First-principles data

| Formula | System | Method | Remark | Result |
|---|---|---|---|---|
| ZnO (P63mc) with Re on 2.78% of the Zn sites (1.2×10²¹ cm⁻³) | periodic array of neutral dopants, at the undoped r2SCAN lattice, site symmetry 1, no spin-orbit coupling | HSE06 on r2SCAN geometries | not checked against measurements; another form is close in energy, and other methods may prefer it | calculated mean energy of the lowest majority-spin impurity band in the gap above the valence band edge 0.48 eV; calculated bottom of the lowest-lying majority-spin impurity band within the bandgap, relative to the VBM 0.46 eV; calculated lowest spin-majority gap impurity band, upper edge above the VBM 0.51 eV; fractional occupation of the lowest-energy majority-spin impurity band in the gap 100 %; share on Re of the lowest majority-spin impurity band in the gap 66 %; fraction on the neighbours of Re of the lowest majority-spin impurity band in the gap 19 % |
| rutile GeO2 (P42/mnm) with Mo on 4.17% of the Ge sites (1.5×10²¹ cm⁻³) | periodic array of neutral dopants, at the undoped r2SCAN lattice, no spin-orbit coupling | HSE06 on r2SCAN geometries | not checked against measurements | calculated mean energy of the lowest majority-spin impurity band in the gap above the valence band edge 0.97 eV; calculated bottom of the lowest-lying majority-spin impurity band within the bandgap, relative to the VBM 0.96 eV; calculated lowest spin-majority gap impurity band, upper edge above the VBM 0.98 eV; fractional occupation of the lowest-energy majority-spin impurity band in the gap 100 %; share on Mo of the lowest majority-spin impurity band in the gap 78 %; fraction on the neighbours of Mo of the lowest majority-spin impurity band in the gap 8 % |